Substitutional bismuth on the germanium site (site 2 of 2) in MgSnGe2O6 in R3 (1 out of 8) was studied in DFT-LDA (remark: doubtful: it includes the strain energy of another functional's geometry), where its substitution energy equals 2.57 eV.

Within r2SCAN+SOC, substitutional lead on the bismuth site in MgIn8Bi6 in R-3 (1 out of 12) (remark: doubtful: it includes the strain energy of another functional's geometry) is found to have a substitution energy of -0.01 eV.

Within HSE, Se substituting for Sb (site 2 of 2) in Sc4AsSb3 in Cmmm (1 in 12) (remark: doubtful: it includes the strain energy of another functional's geometry) is found to have a substitution energy of -1.60 eV.

Substitutional lead on the indium site (site 2 of 3) in In3GaAl2As6 in Cm (1 out of 9) was studied in DFT-LDA (remark: doubtful: it includes the strain energy of another functional's geometry), where its substitution energy equals 1.34 eV.

Substitutional oxygen on the nitrogen site (site 2 of 3) in ordered In0.4Ga0.6N in I-4m2 (1 out of 25) was studied in r²SCAN, where its substitution energy equals -1.83 eV.

Substitutional mercury on the gallium site in YPd8Ga4 in C2/m (1 out of 8) was studied in HSE, where its substitution energy equals 1.44 eV.

Within HSE, substitutional aluminum on the indium site (site 3 of 3) in In3Ga3P2Sb4 in Cm (1 out of 9) is found to have a substitution energy of -0.51 eV.

Substitutional bromine on the selenium site (site 1 of 2) in Pb7S2Se3Te2 in P-1 (1 out of 6) was studied in SCAN (remark: doubtful: it includes the strain energy of another functional's geometry), where its substitution energy equals 0.00 eV.

Within GGA-PBEsol, substitutional germanium on the indium site in InAl5Sb6 in P3m1 (1 out of 4) is found to have a substitution energy of 0.86 eV.

Within optB86b-vdW, substitutional silicon on the germanium site (5-fold site) in LaNiGe3 in I4mm (1 out of 15) (remark: doubtful: it includes the strain energy of another functional's geometry) is found to have a substitution energy of 0.02 eV.

Within GGA-PBEsol, B substituting for Ga (site 6 of 6) in In2Ga6P7As in R3m (1 in 18) is found to have a substitution energy of 1.41 eV.

Substitutional nickel on the cobalt site in TaNbRu5Co in P4/mmm (1 out of 4) was studied in r²SCAN, where its substitution energy equals -0.52 eV.